DFT results

[hybrid DFT (HSE06)] h-boron nitride, hafnium dopant on a boron site (remark: this method missed its lab check): most positive thermodynamically stable charge state = 1 e, lowest stable defect charge state = -1 e
[r2SCAN+rVV10] wurtzite GaN with Mg on 4.17% of the cation sites and Si on 4.17% of the cation sites, stress-free, one quasi-random Ga44Mg2Si2N48 cell, uniform polarization reversal through the layered hexagonal structure (remark: this method missed its lab check; real films switch at far lower fields): intrinsic coercive field from the maximum slope of the switching path, forward = 42.2 MV/cm, backward intrinsic coercive field (maximum-slope estimate from the switching path) = 42.7 MV/cm
[HSE06 band edges on the r2SCAN+rVV10 line-up] a shorted capacitor of tetragonal (P4mm) BaTiO3 (001) between SrO-ended SrRuO3(001) electrodes, 17 cation planes thick, ending in TiO2, cubic perovskite SrRuO3 strained to fit the film, abrupt single-domain model, with Hf in place of all the outermost cations at its top interface, polarized toward the top interface (remark: this method missed its lab check): Schottky barrier for electrons ΦBn (P away from the contact) = 1.52 eV, electron SBH at the interface on the head side of the polarization vector = 0.81 eV, EF − EV at the interface that the polarisation points away from = 1.79 eV, p-type SBH (polarization into the interface) = 2.50 eV
[PBEsol (partly with r2SCAN force constants) + T-matrix] zinc-blende gallium arsenide, gold dopant on a gallium site, q = -2 (remark: not checked against measurements; the defect's scattering is probably a little low; a weak resonance can come from the cell's size; from a small supercell, whose images affect the defect strongly): resonance frequency for phonon scattering = 1.1 THz